DFT results

formula, symmetry, case, experimental value, functional, remark, result
TiNbSi, Ima2, -, -, HSE12, doubtful: it includes the strain energy of another functional's geometry, alloy formation enthalpy from the I4/mcm parent compounds Ti2Si and Nb2Si -23.87 meV/atom
famatinite-type Cu3AsSe4, -, "Cu-site Ir (Ir_Cu) (site 2 of 2), 1 of 12 replaced", -, r2SCAN+SOC, -, density of states within about 0.4 eV of the Fermi energy 0.377 states/eV per atom
TaNi2Si2, Fmmm, -, -, HISS, -, mean atomic volume 12.4 A^3/atom
Sc2IrCo, Fm-3m, "(110)-oriented surface, 8.9 Å thick layer", -, HISS, -, density of states within about 0.2 eV of the Fermi energy 0.367 states/eV per atom; electron spin polarization in an energy window around EF 19.45 %; highest spin moment of any atom 1.830 μ_B
In3Al2AsSb4, I-4m2, "(100)-oriented surface, 4.5 Å thick layer", -, WC, doubtful: it includes the strain energy of another functional's geometry, surface energy γ 0.46 J m⁻²
Pb2SnSSe2, Imm2, "(100)-oriented surface, 4.2 Å thick layer", -, N12, -, calculated Eg 1.45 eV
Ba2YB2O6Cl, P21/m, "neutral O monovacancy (V_O) (site 3 of 4), periodic cell with 48 atoms", -, evGW@r2SCAN, doubtful, calculated widest DOS gap near the Fermi level EF 4.412 eV
Pd5SnTe2, I4/mmm, -, -, optB88-vdW, doubtful: it includes the strain energy of another functional's geometry, ΔEf -0.25 eV per atom
Co2Pt, -, "(110)-oriented film, around 7 Å thick, {100} surface in the parent cubic setting", -, LDA (VWN), -, density of states within about 0.2 eV of the Fermi energy 1.187 states/eV per atom; electron spin polarization in an energy window around EF -59.44 %; highest spin moment of any atom 1.871 μ_B
TaNb9, P4/mmm, "(101)-oriented surface, 12.8 Å thick layer", -, r2SCAN, -, density of states within about 0.2 eV of the Fermi energy 1.087 states/eV per atom
Fe2AgS3, Cmce, "Ag-site Zn (Zn_Ag), 1 of 4 replaced", -, HSE06, -, substitution energy -0.80 eV
Pt5PdCu6, P2/m, "Pt-site Ag (Ag_Pt) (next to 8 Cu and 4 Pt), 1 of 10 replaced", -, LDA, -, density of states within about 0.4 eV of the Fermi energy 0.915 states/eV per atom
Pd5Ag2, C2/c, "(100)-oriented surface, 12.3 Å thick layer", -, HISS, -, calculated Eg 0.00 eV
Hf5S7Se3, -, "S-site As (As_S) (site 6 of 7) in a sheet, 1 of 14 replaced", -, r2SCAN, -, a 3.673 Å; lattice constant b 16.05 Å; separation of the outermost nuclei along the surface normal 3.264 Å; mean distance between the dopant and its 3 nearest neighbours 2.654 Å; relative variation of the area per atom -0.514 %
CsSnTe2S, P-1, "S-site Cl (Cl_S), 1 of 6 replaced", -, LDA, doubtful: it includes the strain energy of another functional's geometry, substitution energy -0.65 eV
GeSi5, C222, "neutral H interstitial (H_i), periodic cell with 48 atoms", -, GFN1-xTB (tight binding), -, calculated widest DOS gap near the Fermi level EF 0.317 eV; calculated electronic gap between occupied and empty levels 0.000 eV
RuRh4, R-3m, "(10-11)-oriented surface, 9.2 Å thick layer", -, OFR2, -, work function 4.78 eV
Hf5RuRh4, -, "(110)-oriented film, ≈9 Å thick, Rh → Cu substitution at the outermost Rh sites", -, HISS, -, calculated Eg 0.00 eV
La2Pd4InAl3, C222, "Al-site Cd (Cd_Al) (5-fold site), 1 of 9 replaced", -, r2SCAN, -, a 6.403 Å; lattice constant b 6.440 Å; unit cell dimension c 10.07 Å; mean distance between the dopant and its 5 nearest neighbours 2.727 Å; lattice volume change on a per-atom basis 1.355 %
Cr4Ni, Fmmm, "(010) surface, 7.7 Å film", -, N12, doubtful: it includes the strain energy of another functional's geometry, surface energy γ 3.13 J m⁻²
Ca2Zn3In, Cm, -, -, PBEsol, without LO-TO splitting, highest-frequency Γ mode without LO–TO splitting 197 cm-1
C15 UIr2, -, -, a = 7.494 Å (MgCu2 type), PBEsol, -, a 7.430 Å
MgNi2P2, I4/mmm, "Ni-site Al (Al_Ni), 1 of 10 replaced", -, PET-OMat-S (machine-learned potential), -, substitution energy 1.41 eV
Mg3HgS4, Cmmm, "S-site As (As_S) (next to 2 Hg and 4 Mg), 1 of 16 replaced", -, PBEsol, doubtful, total spin magnetic moment of the cell 0.181 μ_B; highest spin moment of any atom 0.036 μ_B
ZnCrAlS4, Imma, -, -, HISS, -, calculated widest DOS gap near the Fermi level EF 2.680 eV; calculated electronic gap between occupied and empty levels 2.680 eV; highest spin moment of any atom 2.978 μ_B
SnGe11Si4, P1, "neutral Ge monovacancy (V_Ge) (site 4 of 11), periodic cell with 32 atoms", -, GFN1-xTB (tight binding), -, density of states within about 0.4 eV of the Fermi energy 0.243 states/eV per atom
CoAu8, I4/mmm, "(100)-oriented surface, 4.3 Å thick layer", -, PBEsol+DMFT, not the ground state, maximum PM-phase persistent d-shell moment 1.923 μ_B; highest instantaneous on-site magnetic moment of the d electrons 1.991 μ_B
LaCu2Zn4, I4/mmm, "(101) surface, 8.0 Å film", -, HSEsol, doubtful: it includes the strain energy of another functional's geometry, surface energy γ 1.49 J m⁻²
LaFBrI, R3m, "Cl substituting for I, 1 in 7", -, rVV10, -, calculated widest DOS gap near the Fermi level EF 2.805 eV; calculated electronic gap between occupied and empty levels 2.805 eV
CeMo2CSi2, P4/mmm, "neutral Ce vacancy, 24-atom cell, from the pure elements", -, PBEsol, -, defect formation energy 5.08 eV
SnGeSi14C4, Pm, -, -, r2SCAN, -, density of states within about 0.4 eV of the Fermi energy 0.061 states/eV per atom; alloy formation enthalpy from the R3m parent compounds GeSi7C2 and SnSi7C2 -2.038 meV/atom
Na2TlInS4, P2/m, "neutral Tl vacancy, 32-atom cell, from the pure elements", -, LAK, doubtful: it includes the strain energy of another functional's geometry, defect formation energy 4.34 eV